[r2SCAN ΔSCF on r2SCAN+rVV10 geometries] Si(100)-(2×1), with one OH and one H on each dimer, and every OH on the same side of the row, Hf atom (bonded to 4 Cl, and to 2 O of the surface) of intact adsorbed HfCl4, coverage 0.85 per nm² (remark: not checked against measurements; less sure for a transition metal in a compound): initial-state contribution to the hafnium 4f7/2 chemical shift from hafnium with 4 bonded chlorine neighbours in HfCl4 vapour = -1.13 eV
[r2SCAN ΔSCF] monoclinic HfO2 in P2_1/c, No. 14, Ir substituting for Hf, charge -1, atom: O with 3 Hf at 2.06 to 2.11 Å, 2.9 Å from the defect (remark: such values missed their lab check): O 1s XPS chemical shift vs. the equivalent site in the defect-free crystal = -0.96 eV, O 1s XPS chemical shift vs. the mean of all oxygen sites in the defect-free crystal = -0.71 eV, initial-state contribution to the O 1s core-level shift relative to the same site in the perfect crystal = -0.93 eV, screening contribution to the O 1s binding-energy shift with respect to the corresponding site in the pristine crystal = -0.03 eV